r²SCAN run on Y3ScPt12 (P4/mmm), Zr substituting for Y (site 2 of 2), 1 in 6 finished: length of lattice vector a = 4.063 angstrom, c-axis length = 16.22 angstrom, average nearest-neighbor distance at the 12-coordinate dopant site = 2.851 angstrom, atomic volume change ΔΩ/Ω0 = -0.763 %
GGA-PBEsol run on Zn (R-3m, No. 166), substitutional Cd (CdZn) (site 1 of 2), dopant: Cd, 16.7% finished: N(E) within ~0.4 eV of EF = 0.266 states/eV per atom